Calculated properties

[r2SCAN+rVV10] InN(10-10) surface without adsorbates, reaction N2H4(g) → N2H3* + H* (dissociative adsorption; N2H3 goes to the In atom and H to the N atom) at two bonded surface atoms (bare In and bare N), A = 1.61 nm² per surface cell: d(N-In) of the new bond, product = 2.15 Å, d(H-N) of the new bond, product = 1.02 Å